{"compound": "tungsten telluride WTe₃", "space_group": "No. 63", "system": "with the lattice vectors of NbTe₃", "method": "DFT (LDA)", "calculated band gap [eV]": 0.00}
{"compound": "Ba4Ga3Pb", "space_group": "Pmm2", "method": "WC", "density of states within about 0.2 eV of the Fermi level [states/eV per atom]": 0.984}
{"compound": "indium iron iodide InFeI₃", "space_group": "No. 12", "method": "hybrid DFT (HSE06)", "calculated band gap [eV]": 1.23}
{"compound": "C₅H₅NO₃S", "space_group": "No. 14", "system": "at 6 gigapascals", "method": "HSE06+D3(BJ)", "lowest optical phonon at the zone centre (negative if imaginary) [cm⁻¹]": 37.33}